Simulation summary

| formula | symmetry | system | method | remark | result |
|---|---|---|---|---|---|
| rhombohedral MnPdS₂(112̄0) surface | R3̄m | 7.8 Å thick film | vdW-DF2 | - | electronic density of states near the Fermi level (within about 0.2 eV) 0.580 states/eV per atom; spin polarisation of the electronic states near the Fermi level -2.43 %; maximum site-projected spin moment 3.669 μB |
| tetragonal AuCuIn(100) surface | I4mm | 8.5 Å thick film | optB88-vdW | doubtful | electronic density of states near the Fermi level (within about 0.2 eV) 0.381 states/eV per atom |
| orthorhombic FeZn₂(001) surface | Cmcm | 8.4 Å thick film | r2SCAN+rVV10 | - | electronic density of states near the Fermi level (within about 0.2 eV) 0.524 states/eV per atom; spin polarisation of the electronic states near the Fermi level -44.74 %; maximum site-projected spin moment 3.020 μB |
| hexagonal Ca₂Cu₃Zn(101̄0) surface | P6₃/mmc | 4.6 Å thick film | WC | - | electronic density of states near the Fermi level (within about 0.2 eV) 0.465 states/eV per atom |
| hexagonal Cu₅In | P6̄2m | - | LDA | - | electronic density of states near the Fermi level (within about 0.2 eV) 0.295 states/eV per atom |
| InAlTe3 | R3m | - | LDA | - | electronic density of states near the Fermi level (within about 0.2 eV) 0.338 states/eV per atom |
| monoclinic Au₈InSn₂(100) surface | C2/m | 14.7 Å thick film | LDA | doubtful | electronic density of states near the Fermi level (within about 0.2 eV) 0.378 states/eV per atom |
| CuAl2Se4 | I-42m | (101) surface, 19.1 Å film | HSE06 | - | electronic density of states near the Fermi level (within about 0.2 eV) 0.500 states/eV per atom |
| Sc2Zr2Ag | I4/mmm | (110) surface, 6.7 Å film | r2SCAN+D3(BJ) | - | electronic density of states near the Fermi level (within about 0.2 eV) 1.163 states/eV per atom |
| CaYCu2Ga4 | Amm2 | (010) surface, 10.6 Å film | LDA | - | electronic density of states near the Fermi level (within about 0.2 eV) 0.445 states/eV per atom |
| trigonal RbNaHgF₆ | P312 | - | r2SCAN+SOC | doubtful: the cell's symmetry or starting geometry may have kept it from a lower structure | electronic density of states near the Fermi level (within about 0.2 eV) 1.222 states/eV per atom |
| monoclinic Nb₂RhS₆ | C2/m | 2D slab, 1 monolayer | HSE06+D3(BJ) | - | electronic density of states near the Fermi level (within about 0.2 eV) 0.157 states/eV per atom |
| ScRh2Si | I4/mmm | - | HSE06 | - | electronic density of states near the Fermi level (within about 0.2 eV) 0.204 states/eV per atom; average band velocity magnitude at E_F 8.513 10⁵ m/s |
| BaScSi | P4/nmm | (101) surface, 8.0 Å film | PBEsol | - | electronic density of states near the Fermi level (within about 0.2 eV) 1.004 states/eV per atom |
| tetragonal Sc₄AsTe₃(100) surface | I4/mmm | 11.4 Å thick film | r2SCAN | - | electronic density of states near the Fermi level (within about 0.2 eV) 0.734 states/eV per atom |
| monoclinic Au₂Pd₃Sn₂ | C2/m | - | r2SCAN | - | electronic density of states near the Fermi level (within about 0.2 eV) 0.302 states/eV per atom |
| monoclinic La₈AgGa₂(100) surface | C2/m | 18.1 Å thick film | PBEsol | - | electronic density of states near the Fermi level (within about 0.2 eV) 1.250 states/eV per atom |
| Ta2Pt4Ni3 | C2/m | (001) surface, 7.5 Å film | PBEsol | - | electronic density of states near the Fermi level (within about 0.2 eV) 0.985 states/eV per atom |
| W2Mo | Cmcm | - | vdW-DF2 | - | electronic density of states near the Fermi level (within about 0.2 eV) 0.518 states/eV per atom |
| Sc2BiO2 | I4/mmm | - | r2SCAN | - | electronic density of states near the Fermi level (within about 0.2 eV) 0.110 states/eV per atom |
| tetragonal Pt₂PdCu₃ | P4/mmm | - | HSE06 | - | electronic density of states near the Fermi level (within about 0.2 eV) 0.379 states/eV per atom |
| Pd₂Ni | - | film with its surfaces parallel to the (001) planes, parent-cubic {110} orientation, thickness of about 12 Å, with replacement of the outermost palladium by rhodium | PBEsol | - | electronic density of states near the Fermi level (within about 0.2 eV) 1.534 states/eV per atom; spin polarisation of the electronic states near the Fermi level -57.83 %; maximum site-projected spin moment 1.097 μB |
| orthorhombic FeGaGe(010) surface | Fddd | 8.5 Å thick film | HSE06 | - | electronic density of states near the Fermi level (within about 0.2 eV) 0.317 states/eV per atom; spin polarisation of the electronic states near the Fermi level -11.61 %; maximum site-projected spin moment 2.840 μB |
| tetragonal ZrNi₂Si₂(100) surface | I4/mmm | 11.2 Å thick film | r2SCAN | - | electronic density of states near the Fermi level (within about 0.2 eV) 0.707 states/eV per atom |
| monoclinic TaPt₃Ni(110) surface | C2/c | 8.5 Å thick film | HSE06 | - | electronic density of states near the Fermi level (within about 0.2 eV) 0.581 states/eV per atom |
| trigonal Lu₂CAt₂ | P3̄m1 | - | LDA | - | electronic density of states near the Fermi level (within about 0.2 eV) 0.116 states/eV per atom |
| tetragonal Np₂Pd₂In | P4/mbm | - | PBEsol+SOC | not the ground state | electronic density of states near the Fermi level (within about 0.2 eV) 2.634 states/eV per atom; maximum site-projected spin moment 3.228 μB; magnitude of the largest atomic orbital magnetic moment 3.418 μB |
| rhombohedral TaNb₂C₂(112̄0) surface | R3̄m | 4.7 Å thick film | PBEsol | - | electronic density of states near the Fermi level (within about 0.2 eV) 0.789 states/eV per atom |
| tetragonal SrMg₂Rh₂(100) surface | P4/mbm | 3.9 Å thick film | optB88-vdW | - | electronic density of states near the Fermi level (within about 0.2 eV) 0.369 states/eV per atom |
| orthorhombic Sr₂PdAuIn₄(010) surface | Amm2 | 11.4 Å thick film | r2SCAN+SOC | doubtful | electronic density of states near the Fermi level (within about 0.2 eV) 0.519 states/eV per atom |
| ZrAsS | Immm | (100) surface, 8.9 Å film | LDA | - | electronic density of states near the Fermi level (within about 0.2 eV) 0.126 states/eV per atom |
| monoclinic La₂PdIn₂ | C2/m | - | TASK | - | electronic density of states near the Fermi level (within about 0.2 eV) 0.579 states/eV per atom |